Calculations on WTe2 on BiITe with r²SCAN+rVV10 with HSE06 band edges (remark: unreliable, as it has next to no gap; this method failed a lab check: barrier for holes) yield a hole barrier from the lower sheet into the upper of -1.02 eV.

Calculations on V3Si on Si(111), with segregated Ge with r2SCAN yield an interface energy of 0.815 J/m².

With r²SCAN+rVV10, we obtain for Im-3m Mo(100) on R-3m B(01-12) a shortest distance across of 2.06 Å and an interface dipole of -0.735 eV.

Calculations on the Sn(100)–ML α-In2Se3 (tetrahedral In down) interface with r²SCAN+rVV10 with HSE06 band edges (remark: this method failed a lab check: a barrier's change between two contacts, against spectra) yield an electron barrier of 0.269 eV and a hole barrier of 1.27 eV.

With r²SCAN+rVV10 with HSE06 band edges, we obtain for F-43m InSb(110) on Pnma La2TiO5(001) a valence offset (film less substrate) of 2.97 eV and a conduction offset (film less substrate) of -2.04 eV.

Calculations on the interface between Ru(0001) and Mg-terminated KMgF3(001) (cubic perovskite structure) with r²SCAN+rVV10 (remark: this method failed a lab check: a work of adhesion's change between two substrates) yield a work of separation of 0.600 J/m², a work of adhesion (at most twice the metal's surface energy) of 0.600 J/m² and a contact angle of 145 degrees.

With r²SCAN+rVV10 with HSE06 band edges, we obtain for an orthorhombic ZrSi2(010)/rhombohedral LiCoO2(10-14) Schottky contact (remark: this method failed a lab check: a barrier's change between two metals on one substrate) an electron barrier of 1.48 eV and a hole barrier of 2.77 eV.

With r²SCAN+rVV10 with HSE06 band edges, we obtain for P63/mmc Mg(10-11) on I41/amd ScPO4(100) (remark: this method failed a lab check: a barrier's change between two metals on one substrate) an electron barrier of 1.29 eV and a hole barrier of 5.42 eV.

With r²SCAN+rVV10, we obtain for R-3m Ba3As2O8(0001) on Cmcm Ta3N5(110) a work of separation of 0.884 J/m², a shortest distance across of 2.16 Å and an interface dipole of -3.41 eV.

Calculations on the interface between CuZn(110) and PbWO4(101) (scheelite structure) with r²SCAN+rVV10 (remark: this method failed a lab check: a work of adhesion's change between two substrates) yield a work of separation of 0.460 J/m², a work of adhesion (at most twice the metal's surface energy) of 0.465 J/m² and a contact angle of 135 degrees.

With r2SCAN, we obtain for Os3Hf on amorphous HfO2 (remark: a learned potential made the glass) a work function of the parted electrode of 3.79 eV and a unrelaxed work of separation of 3.42 J/m².

Calculations on Fm-3m Cu(110) on P42/mnm TiO2(110), fit 2 with r²SCAN+rVV10 (remark: this method failed a lab check: work of separation) yield a work of separation of 1.10 J/m².

Calculations on P63/mmc Zr(10-10) on P-3m1 BaMg2As2(10-11), fit 3 with r²SCAN+rVV10 yield a shortest distance across of 2.78 Å and an interface dipole of 1.41 eV.

Calculations on trigonal SrZn2As2(0001) with a rhombohedral Sb2Te3(0001) overlayer, lattice match 2 with r²SCAN+rVV10 yield a work of separation of 0.375 J/m², a shortest distance across of 2.95 Å and an interface dipole of -0.367 eV.

Calculations on the hexagonal CuAlO2(10-10)/cubic GaAs(100) heterointerface with r²SCAN+rVV10 with HSE06 band edges yield a valence offset (film less substrate) of -1.96 eV and a conduction offset (film less substrate) of 0.240 eV.

Calculations on tetragonal Cu2HgSiTe4(001) with a cubic SrPd2(100) overlayer with r²SCAN+rVV10 yield a shortest distance across of 2.49 Å and an interface dipole of -1.99 eV.